First-principles data

With DFT-PBEsol, we obtain for an individual Cu ad-atom on Cu(100) whose topmost layer has one in four atoms replaced by Sb (remark: not checked against measurements; the adatom is metastable, as it's lower once it enters or rearranges the surface; the added element's arrangement is assumed) a hopping barrier along the easiest diffusion direction of 0.453 eV and a barrier for replacement of a surface-layer atom by the adatom (exchange process) of 0.276 eV.
Calculations on a single Mo adatom on the Ru(0001) surface whose outermost layer is one-quarter Pb with r2SCAN+rVV10 (remark: not checked against measurements; the adatom is metastable, as it's lower once it enters or rearranges the surface; the program warned about an electronic state; the slab's magnetism may be an artefact; the added element's arrangement is assumed) yield a hopping barrier along the easiest diffusion direction of 1.606 eV and a barrier for replacement of a surface-layer atom by the adatom (exchange process) of 1.535 eV.
Calculations on a single molybdenum atom on the (110) face of tantalum with r2SCAN+rVV10 (remark: this method missed its lab check on barriers) yield a hopping barrier along the easiest diffusion direction of 0.618 eV.
Calculations on a single Mo atom adsorbed on a two-monolayer pseudomorphic Mo film on W(110) with RPBE (remark: not checked against measurements; the added element's arrangement is assumed) yield a hopping barrier along the easiest diffusion direction of 0.595 eV.
Calculations on a single Ru adatom on the Mo(110) surface whose outermost layer is one-quarter Au with RPBE (remark: not checked against measurements; the added element's arrangement is assumed) yield a hopping barrier along the easiest diffusion direction of 1.359 eV and a barrier for replacement of a surface-layer atom by the adatom (exchange process) of 0.687 eV.
Calculations on an isolated Cu atom on Co(0001) precovered with 1/4 monolayer of I with r2SCAN+rVV10 (remark: not checked against measurements; the added element's arrangement is assumed) yield a hopping barrier along the easiest diffusion direction of 0.466 eV.
With DFT-PBEsol, we obtain for a single Pt atom adsorbed on a two-monolayer pseudomorphic Pt film on Ir(111) (remark: not checked against measurements; the added element's arrangement is assumed) a hopping barrier along the easiest diffusion direction of 0.255 eV.